Computed values

Q: What does r2SCAN+rVV10 give for the reaction Ru(tmm)(CO)3 → Ru(tmm)(CO)2* + CO (Ru(tmm)(CO)3 = tricarbonyl(trimethylenemethane)ruthenium) at a full inhibitor layer of 1,3-diisopropylimidazol-2-ylidene (bound by IiPr + H* → C9H17N2*; 0.7 per nm²) on a-SiO2 with a surface OH coverage of 4.1 per nm² (simulation cell cross-section 1.45 nm²) (remark: an unconfirmed saddle; one patch of a glass that a learned potential made; the slab has a lower form)?
A: The Bader charge of the reacting O atom at the transition state is -1.54 e, the Bader charge of the reacting Ru atom at the transition state is 0.94 e and the Bader charge of the reacting C atom at the transition state is 1.14 e.